Computed values

Compound & Symmetry & System & Theory & Remark & Result & experimental value \\
\hline
manganese boride MnB & - & (001)-oriented film, roughly 8 Å in thickness, outermost Mn sites occupied by Co & DFT-r2SCAN & doubtful & vacuum work function 4.84 eV & - \\
indium gallium nitride In3GaN4 & Pm & - & mBJ & - & calculated band gap 1.02 eV & - \\
R8 Si & R-3 & neutral Si vacancy (site 1 of 2), 32-atom cell, from the pure elements & CHGNet 0.3.0 (machine-learned potential) & - & formation energy E_f 0.88 eV & - \\
Al2CS & R3m & (11-20) face, 10.4 Å thick & PET-OMAD-S+D3(BJ) (machine-learned potential) & - & γ_surf 1.57 J m-2 & - \\
WSTe & R3m & 2D slab, layer number N = 1 & rVV10 & doubtful & IP 4.42 eV & - \\
niobium tungsten silicide NbWSi4 & C2/m & neutral tungsten-on-niobium antisite defect, 36-atom host supercell, chemical potentials taken from the elemental phases & SevenNet-l3i5 (machine-learned potential) & - & formation energy E_f 0.65 eV & - \\
Cd2ZnS2Se & I-4m2 & (100) face, 8.1 Å thick & DFT-r2SCAN & - & γ_surf 0.41 J m-2 & - \\
InGa2AsSb2 & P3m1 & (11-20) face, 8.6 Å thick & DFT-HSE06 & - & E_vac − E_CBM 3.70 eV & - \\
indium gallium oxide InGaO3 & R-3 & (0001) face, 9.5 Å thick & WC & doubtful: it includes the strain energy of another functional's geometry & γ_surf 1.18 J m-2 & - \\
CuAu-ordered InAlAs2 & P-4m2 & neutral As-on-Al antisite, under +2% of biaxial strain in the (001) plane, 32-atom cell & DFT-PBE & - & calculated maximum gap around the Fermi energy 0.438 eV; calculated energy gap between occupied and unoccupied states 0.438 eV & - \\
L10 AgAu & P4/mmm & - & r2SCAN+rVV10 & - & (ρλ)_c 10.11 10⁻¹⁶ Ω m² & - \\
hafnium tin selenide HfSnSe4 & P2/m & - & rev-vdW-DF2 & doubtful & electronic DOS in a window of about ±0.4 eV centered on the Fermi energy 0.228 states/eV per atom & - \\
lanthanum yttrium zirconium oxide LaYZr2O7 & Imma & - & SevenNet-0+D3(BJ) (machine-learned potential) & - & average volume per atom 13.9 Å³ per atom & - \\
MgCdAl3InS8 & R3m & - & PET-OMAD-S (machine-learned potential) & - & formation enthalpy -1.02 eV atom⁻¹ & - \\
SnSi3C4 & P3m1 & (11-20) surface, 8.0 Å film & DFT-PBEsol & - & average nearest-neighbor distance 1.871 angstrom; z_max − z_min of the slab's atomic positions 7.297 angstrom; shortest interatomic distance 1.752 angstrom & - \\
HfZr3Se4S4 & C2 & - & DFT-r2SCAN & - & mixing enthalpy with respect to C222 HfZr3S8 and C222 HfZr3Se8 18.23 meV atom⁻¹ & - \\
manganese sulfide MnS & R-3m & - & DFT-PBEsol & - & maximum atom-resolved spin moment 3.968 μ_B & MnS (α, Fm-3m): ordered moment 5 μB (for Mn, 4.2 K) \\
ZrTi2N2O & I4mm & (110) face, 8.7 Å thick & revPBE & doubtful: it includes the strain energy of another functional's geometry & γ_surf 0.85 J m-2 & - \\
half-Heusler MgPtSb & F-43m & - & vdW-DF & - & electronic DOS in a window of about ±0.4 eV centered on the Fermi energy 0.399 states/eV per atom & - \\
magnesium tin lead oxide MgSn2PbO4 & I4mm & - & DFT (LDA) & doubtful & hole effective mass (harmonic mean over directions) 1.506 m₀; highest zone-center phonon frequency of the computed cell 567.7 cm⁻¹ & - \\
FeSi-type PtGa & - & silicon incorporated on the gallium sublattice, 1 out of 16 & DFT-r2SCAN & - & electronic DOS in a window of about ±0.4 eV centered on the Fermi energy 0.159 states/eV per atom & - \\
H12CrN4Cl2I & C2/m & - & AM05 & - & calculated maximum gap around the Fermi energy 2.045 eV; calculated energy gap between occupied and unoccupied states 2.045 eV & - \\
intermetallic MnFePtNi5 & Immm & cobalt incorporated on the platinum sublattice, 1 out of 4 & DFT-PBEsol & - & lattice parameter a 5.025 angstrom; unit-cell edge length b 5.028 angstrom; c-axis length 7.122 angstrom; average bond length at the dopant site (12 nearest neighbors) 2.467 angstrom; ΔV_atom/V_atom -1.685 % & - \\
zirconium titanium sulfide ZrTiS2 & P4mm & (110) face, 4.9 Å thick & DFT (LDA) & - & electronic DOS in a window of about ±0.2 eV centered on the Fermi energy 0.683 states/eV per atom & - \\